Li18Th9As16Se2 [C2/m], middle pair by DFT-r2SCAN → calculated largest spacing between adjacent energy levels near the Fermi level 1.344 eV, calculated HOMO-LUMO energy gap ΔEHL 0.000 eV
ordered MgSe₀.₅Te₀.₅ [R3m], Cl_Se, 1 in 16 by optPBE-vdW → calculated largest spacing between adjacent energy levels near the Fermi level 1.738 eV, calculated HOMO-LUMO energy gap ΔEHL 0.000 eV